Calculated properties

InP (F-43m) with Sn on 6.25% of the P sites (1.2×10²¹ cm⁻³), periodic array of neutral dopants, at the undoped r2SCAN+rVV10 lattice, no spin-orbit coupling / LAK on r2SCAN geometries (remark: not checked against measurements; its carriers are neither clearly free nor bound; the valence band edge is ill-defined) / computed mean energy of the Sn p level in the gap (above the valence band edge) 0.01 eV / computed bottom of the Sn p level in the gap (above the valence band edge) -0.21 eV / computed top of the Sn p level in the gap (above the valence band edge) 0.27 eV / filling of the Sn p level in the gap 98 % / share on Sn of the Sn p level in the gap 30 %